First-principles data

a-InGaZnO4 obtained at a quenching rate of 3 K ps⁻¹, In atom (bonded to 5 O; to 6 O without the defect; 2.75 Å from the defect) at interstitial H (charge -1; as a hydroxyl; nearest metals Ga at 2.4 Å, Ga at 2.4 Å, In at 2.6 Å, In at 2.7 Å and In at 2.9 Å) by HSE06 on r2SCAN geometries (remark: such values missed their lab check, which had only other elements; a learned potential made the glass; metals trap two of the electrons, and in HSE06 such forms are almost never as stable as charge +1) => quadrupole coupling constant C_Q of ¹¹⁵In 400 MHz